Simulation summary

DFT (LDA) gives Al4TeSeS2 in Cm a formation energy per atom of -0.69 eV per atom.
LDA (VWN) predicts that the (001) surface of ZrCrB in P4/nmm (6.7 Å film) has a DOS near EF (about ±0.2 eV) of 0.932 states/eV per atom.
DFT-PBEsol gives a (010) film of VCr (about 10 Å thick ({110} on the underlying cubic axes), with Fe for the outermost Cr) a work function φ of 4.71 eV.
SOGGA11 gives the point defect Pt_Ni (site 1 of 2) in trilayer nickelate La4Ni3O8 (1 out of 6) (remark: doubtful) a spin polarisation of the electronic states near the Fermi level of -32.64 %.
DFT (LDA) predicts that RhPtGe2 in Pmn21 (remark: doubtful: it includes the strain energy of another functional's geometry) has a formation energy per atom of -0.59 eV per atom.
HISS predicts that a (100) slab of LaPd7As2 in I4/mmm (8.3 Å thick film) has a DOS near EF (about ±0.2 eV) of 0.295 states/eV per atom.
hybrid DFT (HSE06) predicts that a (10-10) slab of IrNi5 in P-62m (11.3 Å thick film) has a DOS near EF (about ±0.2 eV) of 0.221 states/eV per atom, a spin polarisation of the electronic states near the Fermi level of 6.90 % and a largest single-site spin moment (m_max) of 1.308 μB.
PBEsol+DMFT gives a (110) slab of CsFe2Se3 in Cmcm (7.4 Å thick film) a largest long-lived d-shell local moment in the paramagnetic state of 1.026 μB, a max. d-shell μ_inst of 2.053 μB and a quasiparticle mass enhancement 1/Z of 2.537.
DFT (LDA) gives a (110) slab of MgNbCo2 in Fm-3m (4.2 Å thick film) a net spin moment of 0.00 μB/atom.
DFT-PBEsol predicts that a (100) slab of Ag2AlBSe4 in I-4 (5.8 Å thick film) has a surface energy of 0.59 J/m^2.
hybrid DFT (HSE06) gives a (101) slab of Y3PdCu2 in P4/mmm (9.8 Å thick film) a work function φ of 3.44 eV.
r2SCAN+SOC gives the point defect I_Te in MoCu3Te4 in P-43m (1 out of 16) a DOS near EF (about ±0.4 eV) of 0.718 states/eV per atom.
DFT-PBEsol predicts that orthorhombic LuFeO3 in Pnma has a net spin moment of 0.53 μB/atom. As measured, it has a saturation moment per atom of 0.0108 μB (orthoferrite, in a saturating field, weak ferromagnetic moment of canted antiferromagnet).
HISS+SOC gives a (100) slab of Ti2Pt2Pd in P4/mbm (3.6 Å thick film) a work function φ of 4.37 eV.
hybrid DFT (HSE06) gives Mg6InSn in P4/mmm (remark: doubtful) a DOS near EF (about ±0.4 eV) of 0.387 states/eV per atom.
DFT (r2SCAN) predicts that Ti2Pd2InBi in I-42d has a formation energy per atom of -0.47 eV per atom.
DFT-PBEsol predicts that Mg2Cd5HgS8 in Fmm2 has a computed bandgap energy of 1.22 eV.
r2SCAN+rVV10 predicts that Co6Al3Ga5 in Pm (remark: doubtful: it includes the strain energy of another functional's geometry) has a mixing enthalpy with respect to R-3m Co3Ga4 and R-3m Co3Al4 of -8.351 meV atom⁻¹.
HSE12s gives BaCaCdSb2 in Cmc21 a computed lowest direct bandgap of 1.013 eV.
HSE06+D3(BJ) predicts that AsSeCl in P63mc has a computed lowest direct bandgap of 1.758 eV and a directional harmonic mean hole mass ⟨1/mh*⟩⁻¹ of 0.803 m_0.
hybrid DFT (HSE06) predicts that Na substituting for Sr in SrZnF5 in C2/c (1 in 4) (remark: doubtful: the average over energy may be far from the value at the Fermi level itself, and can even change the other way) has a DOS near EF (about ±0.4 eV) of 0.387 states/eV per atom.
DFT (r2SCAN) gives a (110) slab of TiAgZnIn in P4mm (6.3 Å thick film) a mean NN distance of 2.745 angstrom, a z_max − z_min of the slab's atomic positions of 4.669 angstrom and a shortest interatomic distance d_min of 2.646 angstrom.
DFT-PBEsol predicts that the (100) surface of Ta5Mo4 in I4/mmm (19.3 Å film) has a computed bandgap energy of 0.00 eV.
SCAN+rVV10 predicts that the point defect Ag_Mg in Mg2C3 in C2/m (1 out of 24) has a total spin magnetic moment of the cell of 1 μB and a largest single-site spin moment (m_max) of 0.106 μB.
PET-OMat-S (machine-learned potential) predicts that the point defect Fe_Mn in MnCo2Al4 in R-3m (1 out of 6) has an energy of substitution of 0.17 eV.
DFT-PBEsol predicts that SrGeF6 in Fm-3m (remark: doubtful) has a directional harmonic mean hole mass ⟨1/mh*⟩⁻¹ of 6.300 m_0.
rev-vdW-DF2 predicts that the (110) surface of PtAgCu2 in P4/mmm (3.9 Å film) (remark: doubtful: it includes the strain energy of another functional's geometry) has a surface energy of 1.72 J/m^2.
OFR2 predicts that the point defect Ir_Si in TaSi2 in P3112 (1 out of 18) has a DOS near EF (about ±0.4 eV) of 0.357 states/eV per atom.
DFT-PBEsol gives a (110) slab of RbKBrI in P4/mmm (13.8 Å thick film) an E_vac − E_CBM of 1.75 eV.
DFT-PBEsol gives the point defect Co_Rh in MgRh2NiC in P4/mmm (1 out of 12) an energy of substitution of 0.51 eV.
WC gives a (110) slab of SrBiF5 in C2/c (8.4 Å thick film) a valence band maximum below the vacuum level of 7.13 eV.
MVS predicts that HgTeSe2 in C2/m has a computed lowest direct bandgap of 1.248 eV.